DFT results

Task: estimate the rev-vdW-DF2 result for an adlayer of vtms on Al/Cu-terminated η2-CuAl(001) (axes b < c < a) (1.23 nm² cell, vtms: vinyltrimethylsilane, SiC5H12).
Answer: work function at a coverage of 3.2 per nm² 4.51 eV and Δq_Bader per adsorbate (mean, negative for electron gain) at 3.2 nm⁻² -1.30 e